With RPBE on rescaled rev-vdW-DF2 geometries, we obtain for N at a subsurface interstitial site of Si-terminated tetragonal WSi2(112) (weakest-bound of 8 N_ads per cell (9.7 nm⁻²) taken to its lowest-energy N_sub site ≤ 2.15 Å deep, the rest remaining N_ads) (remark: the same calculation in rev-vdW-DF2 missed its lab check on pure metals; the layer reconstructs the surface, and other reconstructions may be lower; reference state: metastable, as a structure with one of the layer's atoms under the surface lies lower) an energy relative to N on the surface of 0.42 eV.
With rev-vdW-DF2, we obtain for subsurface N_i in Mo(111) (weakest-bound of 5 N_ads per cell (9.7 nm⁻²) taken to its lowest-energy N_sub site ≤ 2.15 Å deep, the rest remaining N_ads) (remark: this method missed its lab check on pure metals; the layer reconstructs the surface, and other reconstructions may be lower; metastable, as a structure with one of the layer's atoms under the surface lies lower) an energy relative to N on the surface of 0.78 eV.
Calculations on subsurface interstitial N under the Mo/Si-terminated tetragonal MoSi2(110) surface (the most weakly bound atom of an adsorbed layer of 9.3 N atoms/nm² (5 per cell), with the others left on the surface, most stable site 2.15 to 4.3 Å deep) with BEEF-vdW on rescaled rev-vdW-DF2 geometries (remark: the same calculation in rev-vdW-DF2 missed its lab check on pure metals; the layer reconstructs the surface, and other reconstructions may be lower; reference state: metastable, as a structure with another adatom moved lies lower) yield an energy relative to N on the surface of 2.06 eV.